Within one-shot HSE06 on r2SCAN+rVV10 orbitals and geometries, a free-standing Hf0.5Zr0.5O2 slab (parent phase: polar orthorhombic Pca21, orientation: (100), cation layers: 4) (spontaneous polarization along c, Hf/Zr/Hf/Zr plane sequence, top and bottom surfaces each with 2 H2O added per 26 Å²) (remark: this method missed its lab check; sensitive to the arrangement of H; the k-mesh can miss a band edge) is found to have an ionisation energy (from the bulk band edge, polarization's positive face) of 6.82 eV and an ionisation energy (from the bulk band edge, polarization's negative face) of 7.13 eV.
Au_i in ferroelectric orthorhombic hafnium oxide was studied in DFT-r2SCAN (remark: the spin is unsure; a lower state may be missing), where its unpaired electrons (charge +4) equals 1, its unpaired electrons (charge +3) equals 0.0, its unpaired electrons (charge +1) equals 0.0, its unpaired electrons (charge -1) equals 0.0 and its local moment on the Au atom (charge +4, in its PAW sphere) equals 0.27 μB.